Within rev-vdW-DF2//r2SCAN+rVV10, the reaction Zn* + 2 Cl* + 2 CH3OH(g) → Zn vacancy + Zn(OCH3)2(g) + 2 HCl(g) at a top Zn atom (originally bonded to 4 Cl) on exposed (100) plane of delta-phase ZnCl2 (1.82 nm² cell) (remark: r2SCAN+rVV10 missed its lab check on which materials etch) is found to have an energy of the overall reaction per atom removed of 4.15 eV.
Randomly placed interstitial N atoms in Rh (Fm-3m, cubic) (5.8 per 100 lattice sites) was studied in LDA on PBEsol geometries, where its DOS at EF equals 1.4 states/(eV atom).
Within HSE06 on r2SCAN geometries, a Zn atom (bonded to 4 O at 1.82 to 2.24 Å) in amorphous 2:2:1 indium-gallium-zinc oxide (defect-free, quenched sample 8) (remark: such values missed their lab check; a learned potential made the glass) is found to have a C_Q (e²qQ/h) of ⁶⁷Zn of -47.7 MHz.
Within scalar-relativistic Hartree-Fock, the Be–Ni pair (neutral atoms, isolated) (lowest electronic state found, relative to the separate atoms) (remark: not checked against measurements) is found to have an interatomic potential at 0.1 Å of 8027.9 eV, an interatomic potential at 0.125 Å of 5606.2 eV, an interatomic potential at 0.15 Å of 4094.5 eV, an interatomic potential at 0.2 Å of 2351.2 eV, an interatomic potential at 0.25 Å of 1441.3 eV and an interatomic potential at 0.3 Å of 933.7 eV.
The etch step (*Si)SiCl3 + HF(g) + H2O(g) → *SiH + H2O(g) + SiCl3F(g) (HF breaking the last Si-Si back bond, with H2O as the proton's relay) on Si(111) with one H bonded to every outermost Si atom (1.15 nm² cell) was studied in r2SCAN+rVV10 (remark: not checked against measurements), where its pre-reaction coadsorption energy of both molecules, negative when bound equals -0.79 eV, its ΔE_rxn (separated reactants → separated products) equals -1.07 eV, its E(adsorbed products) − E(separated reactants) equals -1.47 eV and its energy to desorb both gaseous products equals 0.41 eV.
Within r²SCAN, C on O's site next to In on Hf's site in monoclinic HfO2 (P21/c) (charge 0, at a 3-fold site of O, C1 symmetry, atom: the defect's C, with 1 O, 1 In and 2 Hf as neighbours) is found to have an on-site IFC along the stiffest principal axis (rest of the lattice fixed) of 24.7 eV/Å², an intermediate principal value of the onsite force-constant tensor Φii (all other atoms clamped) of 14.4 eV/Å² and a smallest eigenvalue of the on-site force-constant matrix with all other atoms held fixed of 7.44 eV/Å².
the aqueous equilibrium [In(H2O)6]³⁺ + HS⁻ ⇌ [In(HS)(H2O)5]²⁺ + H2O (ligand, in any protonation state: sulfide) was studied in r2SCAN-D4/SMD//B3LYP-D4 with no outer waters (remark: the same calculation in ωB97M-V/SMD missed its lab check; the method's mean absolute error on like measurements is 8.8 log units), where its base-10 logarithm of the binding constant K at 25 °C equals 22.2.
oxygen vacancy (V_O) close to the interface between amorphous Al2O3 and amorphous InGa3Zn2O8 (3.1 Å into the amorphous Al2O3 from interface 2, at a site bonded to 3 Al) was studied in HSE (remark: one site in one model; this method missed its lab check), where its Fermi-contact term A_iso for Al-27, atom of highest spin density, q = +1 equals 521.9 MHz.
Au on Si's site in beta-Si3N4 (P63/m) (charge -3, Au relaxed off the site, no free-carrier scattering, 1e20 defects/cm³, averaged over directions) was studied in HSE06 (partly with r2SCAN force constants) + T-matrix and Boltzmann transport (remark: the same calculation in r2SCAN missed its lab check on dopants that give free carriers; this method makes the pure crystal's conductivity far too high), where its phonon thermal conductivity at 300 K with the defect's mass mismatch but unchanged force constants equals 66.4 W m-1 K-1.
A Ge-on-As substitution (Ge_As) in zinc-blende AlAs (charge -1, no free-carrier scattering, 1e20 defects/cm³, 300 K, relaxation-time approximation) was studied in r2SCAN + T-matrix and Boltzmann transport (remark: this method missed its lab check on dopants that give free carriers; the defect's scattering is probably a little low; the change in the bonds probably reaches beyond the atoms calculated), where its phonon frequency at 50% cumulative lattice thermal conductivity equals 2.3 THz and its phonon mean free path Λ corresponding to a normalized cumulative thermal conductivity of 50% equals 390 nm.
Within LDA, h-BN-like AlN with 8.33% Gd substitution on the cation sublattice, layers constrained to be planar (clamped to the wurtzite phase's (0001) plane at -1% biaxial strain, one quasi-random Al44Gd4N48 cell) (remark: not checked against measurements) is found to have an a of 3.120 Å and a c-axis lattice parameter of 4.550 Å.
Within HSE, oxygen vacancy (V_O) close to the interface between amorphous Al2O3 and amorphous SiO2 (1.2 Å into the amorphous Al2O3 from interface 1) (remark: one site in one model; a metastable level; a nearby site is lower; a lower state of another sort isn't counted; includes a wider rearrangement of the stack; a lower structure may be missing; this method missed its lab check) is found to have a trap energy ET − EV for the +2/+1 transition, with respect to the a-Al2O3 valence band of 3.81 eV.
Within RPBE, Cl substituting for Al at the coincidence interface of Al-terminated θ-CuAl2(001) with Ti(0001) (one solute atom per 1.08 nm², matched at 3:15 surface cells, rotated by 15°, Ti strained by 0.1% and -3.6%) (remark: the same calculation in r2SCAN missed its lab check; an idealized interface, with no sites tried inside the Ti; the partner has distorted; the interface was relaxed in a higher electronic state; the conductor would break within itself first) is found to have a Rice-Wang strengthening energy per solute atom (positive = strengthening, negative = embrittling), solute remaining on the CuAl2 surface of -1.83 eV.
An O atom (bonded to 2 Ga and 1 Zn; 3.11 Å from the defect) at interstitial H (charge -1; as H on metal; nearest metals Zn at 1.6 Å, Zn at 1.7 Å, Zn at 2.9 Å, Ga at 3.0 Å and Zn at 3.2 Å) in a-Ga-Zn-O (cation ratio Ga:Zn = 1:2) was studied in r²SCAN (remark: not checked against measurements; a learned potential made the glass; usually not the lowest form at this charge; without the cell's charged background, about 0.2 eV higher per unit of positive charge; with the core hole its sign may differ), where its initial-state O 1s binding energy relative to the average for oxygen in the defect-free film equals -0.23 eV and its initial-state ΔBE(O 1s) vs. the same atom without the defect equals 0.08 eV.
Within PBEsol + Boltzmann transport, Al-terminated CsCl-type NiAl(100) with 7.6 H atoms per nm², deposited at random and annealed (mean of 2 samples, 131 Å² surface cell) (remark: the same calculation in r2SCAN missed its lab check on pure metals) is found to have a 1 - p (0 for a specular surface) of 0.467 and a thickness-normalised excess resistivity Δρ·d for one surface of a thick film of 5.35 μΩ cm nm.
Within transition-state theory on r2SCAN+rVV10 (no better than guessing on published processes), the initial uptake of bis(ethylcyclopentadienyl)ruthenium after the inhibitor 3-hexyne (100 Pa; a layer with a one-molecule gap in each cell wherever it stays) on bare (0001)-oriented Ru relative to (0001)-oriented β-Si3N4 with surface group densities of 6.0 nm⁻² for OH and 6.0 nm⁻² for NH (precursor at 10 Pa) (remark: this method missed its lab check on sticking probabilities; first steps on ideal surfaces, not a film's selectivity; the slab has a lower form; this approach missed its lab check on selectivity; uptake on Ru(0001) is rough) is found to have a lg of the uptake rate on Ru(0001) relative to that on hydroxylated Si3N4, at 150 °C of 18.8, a lg of the uptake rate on Ru(0001) relative to that on hydroxylated Si3N4, at 250 °C of 13.9 and a lg of the uptake rate on Ru(0001) relative to that on hydroxylated Si3N4, at 350 °C of 10.6.
An O atom (neighbours Ga at 1.86 Å (which has 4 O), Ga at 1.88 Å (5 O), Ga at 2.00 Å (6 O); H at 2.19 Å; 2.19 Å from the defect) at an O vacancy holding two H (charge 0; as two H on metals; the missing O was bonded to 4 Ga; nearest metals Ga at 1.8 Å, Ga at 2.1 Å, Ga at 2.2 Å, Ga at 2.3 Å and Ga at 3.2 Å) in amorphous Ga2O3 was studied in r²SCAN (remark: not checked against measurements; a learned potential made the glass; with the core hole its sign may differ), where its initial-state O 1s binding energy relative to the average for oxygen in the defect-free film equals -0.02 eV and its initial-state ΔBE(O 1s) vs. the same atom without the defect equals 0.73 eV.
Within PBEsol on HSE06 geometries, an O vacancy (charge +2; 2.7 Å into the amorphous SiO2 from the interface; nearest its centre are O at 2.2 Å, O at 2.2 Å and Si at 2.5 Å) in a stack of SiO2/Si3N4 stack (remark: atoms' shifts narrowly missed their lab check; one small model of the interface) is found to have a defect-induced initial-state O 1s binding-energy shift for one atom 3.8 Å from the defect center (higher-valued of 2 site types at that distance) of 1.79 eV, a defect-induced Si 2p BE shift in the initial-state approximation (one atom, 3.8 Å from the defect center) of 1.23 eV, a defect-induced O 1s core-level binding energy shift (initial-state approximation, single atom at 3.9 Å from the defect centre, lower-valued of 2 groups there) of 0.83 eV, a defect-induced initial-state O 1s binding-energy shift for one atom 3.9 Å from the defect center (higher-valued of 2 site types at that distance) of 1.01 eV and a defect-induced O 1s BE shift in the initial-state approximation (one atom, 4.0 Å from the defect center) of 1.60 eV.
an isolated Ir atom adsorbed at the B-type ledge of Co(0001) (triangular microfacet geometry) was studied in RPBE (remark: the adatom is metastable, as it's lower once it enters or rearranges the surface), where its shortest distance to an Co atom at the bottom of the step equals 2.47 Å, its AIM atomic charge at the step's foot equals -0.56 e and its absolute Hirshfeld spin magnetic moment at the base of the step equals 1.23 μ_B.
Within r²SCAN, interfacial B at coincident Rh(111)/w-AlN(000-1) (N-terminated) (one solute atom per 0.75 nm², matched at 4:3 surface cells, rotated by 30°, AlN strained by -0.1% and -0.1%) (remark: this method missed its lab check; an idealized interface, with no sites tried inside the AlN; includes a transfer of charge that parted faces wouldn't have) is found to have a Rice-Wang strengthening energy per solute atom (positive = strengthening, negative = embrittling), solute remaining on the AlN surface of -2.73 eV and an areal change in work of separation caused by the solute (negative if embrittling), solute on the AlN fracture surface of -0.58 J/m^2.
An In atom (neighbours O at 2.11, 2.11, 2.12, 2.20 and 2.24 Å; nearest metal Zn at 3.10 Å; 8.13 Å from the defect) at an O vacancy (charge +1; the missing O was bonded to 1 In and 2 Zn; nearest metals In at 2.0 Å, Zn at 2.5 Å, Zn at 2.9 Å, Zn at 2.9 Å and Zn at 3.0 Å) in amorphous 1:3:6 indium-gallium-zinc oxide was studied in HSE06 on r2SCAN geometries (remark: a learned potential made the glass; it may ionize in a larger cell; this form is never the stable one in HSE06), where its Ns↑ − Ns↓ in the atom's PAW sphere equals 0.001 electrons, its p-projected spin density integrated over the atomic PAW sphere equals 0.000 electrons and its nd↑ − nd↓ in the atom's PAW sphere equals 0.000 electrons.
Within transition-state theory on rev-vdW-DF2//r2SCAN+rVV10, the reaction N-H* + Ru(EtCp)(NC4H4) → N-Ru(EtCp)* + pyrrole (Ru(EtCp)(NC4H4) = (ethylcyclopentadienyl)(pyrrolyl)ruthenium) on AlN(0001) with a mixed 3:1 NH2:NH3 termination, one group on every top Al atom (1.00 nm² cell, gas at 10 Pa) (remark: this method missed its lab check on sticking probabilities; a higher saddle may lie on the way; other bonds change too; the polar slab has an unscreened field) is found to have a log10 of the net turnover frequency in s⁻¹ at 150 °C, neglecting competing reactions of -18.3, a log10 of the net turnover frequency in s⁻¹ at 250 °C, neglecting competing reactions of -14.9, a log10 of the net turnover frequency in s⁻¹ at 350 °C, neglecting competing reactions of -12.5 and a log10 of the net turnover frequency in s⁻¹ at 450 °C, neglecting competing reactions of -10.8.
Within HSE, O interstitial in amorphous InGaZnO4 (cooling rate 270 K/ps) (at a site where it rests at charge 0 as a peroxide ion, with O bonded to Ga at 1.98 Å, Ga at 2.12 Å, and O bonded to In at 2.09 Å, In at 2.22 Å) (remark: a learned potential made the glass; not checked against measurements, and a related check on crystals missed; a single hole may be bound too weakly; one site in one model; a lower form of another sort isn't counted) is found to have an effective correlation energy U_eff of -1.08 eV.
Within ωB97X-D3(BJ), the reactant complex of the gas-phase oxidative addition Ru(cymene) + H2O → RuH(cymene)(OH) (triplet; cymene: p-cymene) is found to have a total Hirshfeld charge of the reactant 1 fragment of -0.16 e and a net spin population on the first reactant fragment of 1.95.